First-principles data

an isolated pair of neutral As and Xe atoms, lowest electronic state found, spin-unrestricted
functional: scalar-relativistic PBE0
remark: unlike r2SCAN's
net number of unpaired spins (0.5 Å apart): 3
net number of unpaired spins (2.6 Å apart): 1

free pair of neutral cadmium and indium atoms, lowest state identified, spin-unrestricted SCF
functional: scalar-relativistic r2SCAN
net number of unpaired spins (1.5 Å apart): 3
net number of unpaired spins (1.6 Å apart): 1
net number of unpaired spins (1.8 Å apart): 1
net number of unpaired spins (2 Å apart): 1
net number of unpaired spins (2.2 Å apart): 1
net number of unpaired spins (2.4 Å apart): 1

free pair of neutral manganese and indium atoms, lowest state identified, spin-unrestricted SCF
functional: scalar-relativistic r2SCAN
remark: spin-contaminated, so the true ground state's may differ
net number of unpaired spins (0.45 Å apart): 0.00
net number of unpaired spins (0.9 Å apart): 0.00
net number of unpaired spins (1.2 Å apart): 2
net number of unpaired spins (1.3 Å apart): 2
net number of unpaired spins (1.4 Å apart): 4
net number of unpaired spins (1.5 Å apart): 4

an isolated pair of neutral Y and Rh atoms, lowest electronic state found, spin-unrestricted
functional: scalar-relativistic r2SCAN
net number of unpaired spins (1.8 Å apart): 0.00
net number of unpaired spins (2 Å apart): 0.00

free pair of neutral lithium and calcium atoms, lowest state identified, spin-unrestricted SCF
functional: scalar-relativistic CCSD(T)
remark: unlike r2SCAN's
net number of unpaired spins (1.6 Å apart): 1

free pair of neutral silver and gold atoms, lowest state identified, spin-unrestricted SCF
functional: scalar-relativistic MP2
remark: unlike r2SCAN's
net number of unpaired spins (1.2 Å apart): 0.00

free pair of neutral chlorine and palladium atoms, lowest state identified, spin-unrestricted SCF
functional: scalar-relativistic r2SCAN
net number of unpaired spins (1.2 Å apart): 1
net number of unpaired spins (1.3 Å apart): 1
net number of unpaired spins (1.4 Å apart): 1
net number of unpaired spins (1.5 Å apart): 1
net number of unpaired spins (1.6 Å apart): 1
net number of unpaired spins (1.8 Å apart): 1

free pair of neutral cobalt and zirconium atoms, lowest state identified, spin-unrestricted SCF
functional: scalar-relativistic r2SCAN
remark: spin-contaminated, so the true ground state's may differ
net number of unpaired spins (1.1 Å apart): 1
net number of unpaired spins (1.2 Å apart): 1
net number of unpaired spins (1.3 Å apart): 1

an isolated pair of neutral V and Re atoms, lowest electronic state found, spin-unrestricted
functional: scalar-relativistic r2SCAN
net number of unpaired spins (0.3 Å apart): 2
net number of unpaired spins (0.35 Å apart): 4
net number of unpaired spins (0.4 Å apart): 2
net number of unpaired spins (0.45 Å apart): 2
net number of unpaired spins (0.5 Å apart): 2
net number of unpaired spins (0.6 Å apart): 2

free pair of neutral neon and xenon atoms, lowest state identified, spin-unrestricted SCF
functional: scalar-relativistic Hartree-Fock
remark: unlike r2SCAN's
net number of unpaired spins (0.6 Å apart): 2

free pair of neutral helium and platinum atoms, lowest state identified, spin-unrestricted SCF
functional: scalar-relativistic PBE0
remark: unlike r2SCAN's
net number of unpaired spins (1.8 Å apart): 0.00

free pair of neutral copper and hafnium atoms, lowest state identified, spin-unrestricted SCF
functional: scalar-relativistic MP2
remark: less sure, as one determinant describes the pair poorly; unlike r2SCAN's
net number of unpaired spins (2 Å apart): 3

free pair of neutral aluminum and tungsten atoms, lowest state identified, spin-unrestricted SCF
functional: scalar-relativistic r2SCAN
net number of unpaired spins (2.4 Å apart): 5

free pair of neutral scandium and selenium atoms, lowest state identified, spin-unrestricted SCF
functional: scalar-relativistic r2SCAN
net number of unpaired spins (0.25 Å apart): 1
net number of unpaired spins (0.3 Å apart): 1
net number of unpaired spins (0.35 Å apart): 1
net number of unpaired spins (0.4 Å apart): 1
net number of unpaired spins (0.45 Å apart): 1
net number of unpaired spins (0.5 Å apart): 1

free pair of neutral manganese and arsenic atoms, lowest state identified, spin-unrestricted SCF
functional: scalar-relativistic CCSD(T)
remark: less sure, as one determinant describes the pair poorly; unlike r2SCAN's
net number of unpaired spins (1 Å apart): 0.00

free pair of neutral nickel and ruthenium atoms, lowest state identified, spin-unrestricted SCF
functional: scalar-relativistic r2SCAN
net number of unpaired spins (0.7 Å apart): 2
net number of unpaired spins (0.8 Å apart): 2
net number of unpaired spins (0.9 Å apart): 2
net number of unpaired spins (1.2 Å apart): 2
net number of unpaired spins (1.3 Å apart): 2
net number of unpaired spins (1.4 Å apart): 2

free pair of neutral antimony and mercury atoms, lowest state identified, spin-unrestricted SCF
functional: scalar-relativistic r2SCAN
net number of unpaired spins (2.6 Å apart): 3
net number of unpaired spins (2.8 Å apart): 3
net number of unpaired spins (3 Å apart): 3

free pair of neutral helium and molybdenum atoms, lowest state identified, spin-unrestricted SCF
functional: scalar-relativistic r2SCAN
net number of unpaired spins (0.07 Å apart): 4
net number of unpaired spins (0.1 Å apart): 4
net number of unpaired spins (0.125 Å apart): 4
net number of unpaired spins (0.15 Å apart): 4
net number of unpaired spins (0.2 Å apart): 4
net number of unpaired spins (0.25 Å apart): 4

free pair of neutral rubidium and molybdenum atoms, lowest state identified, spin-unrestricted SCF
functional: scalar-relativistic ωB97M-V
remark: unlike r2SCAN's
net number of unpaired spins (1 Å apart): 1
net number of unpaired spins (1.2 Å apart): 1
net number of unpaired spins (2 Å apart): 3

an isolated pair of neutral Be and Na atoms, lowest electronic state found, spin-unrestricted
functional: scalar-relativistic r2SCAN
net number of unpaired spins (0.25 Å apart): 3
net number of unpaired spins (0.3 Å apart): 3
net number of unpaired spins (0.35 Å apart): 3
net number of unpaired spins (0.4 Å apart): 1
net number of unpaired spins (0.45 Å apart): 1
net number of unpaired spins (0.5 Å apart): 1

free pair of neutral silver and barium atoms, lowest state identified, spin-unrestricted SCF
functional: scalar-relativistic r2SCAN
net number of unpaired spins (2.6 Å apart): 1

an isolated pair of neutral Ru and Ir atoms, lowest electronic state found, spin-unrestricted
functional: scalar-relativistic r2SCAN
net number of unpaired spins (0.9 Å apart): 3
net number of unpaired spins (1 Å apart): 3
net number of unpaired spins (1.1 Å apart): 1
net number of unpaired spins (1.2 Å apart): 1
net number of unpaired spins (1.3 Å apart): 1
net number of unpaired spins (1.4 Å apart): 1

free pair of neutral lithium and molybdenum atoms, lowest state identified, spin-unrestricted SCF
functional: scalar-relativistic r2SCAN
net number of unpaired spins (0.8 Å apart): 1
net number of unpaired spins (0.9 Å apart): 1
net number of unpaired spins (1 Å apart): 1
net number of unpaired spins (1.1 Å apart): 3
net number of unpaired spins (1.2 Å apart): 3
net number of unpaired spins (1.3 Å apart): 3

free pair of neutral tin and rhenium atoms, lowest state identified, spin-unrestricted SCF
functional: scalar-relativistic MP2
remark: unlike r2SCAN's
net number of unpaired spins (1.6 Å apart): 1